DFT results

[HSE06@PBE] HfSiO4 (hafnium silicate) (space group No. 65), (010) face, thickness t = 6.6 Å: theoretical band gap = 4.07 eV [measured: bulk HfSiO4 (amorphous): band gap 6.0 eV]
[DFT (r2SCAN)] MgZn5Al4N8 (space group C2): theoretical band gap = 1.72 eV
[DFT (PBE)] (11-20) Al2CS surface (space group No. 160), thickness t = 10.4 Å: theoretical band gap = 0.95 eV
[HSEsol] CuPt-ordered AsIn2P (space group No. 160): theoretical band gap = 0.53 eV
[HSE06@PBE] F2N2SiZr, (010)-cut slab, ≈7-Å-thick layer with the outermost F substituted by H, indices in the ordered crystal's lattice basis: theoretical band gap = 3.96 eV
[HSE06@PBE] CsGa9Rb2 (space group No. 119) (remark: doubtful: the k-points may have missed a band edge, or a crossing of bands): theoretical band gap = 0.41 eV
[DFT (LDA)] (110) CoMn2Ni surface (space group No. 123), thickness t = 4.0 Å: theoretical band gap = 0.00 eV
[GW (G0W0@PBE)] Au3KRb2Sb2 (space group No. 166): theoretical band gap = 1.50 eV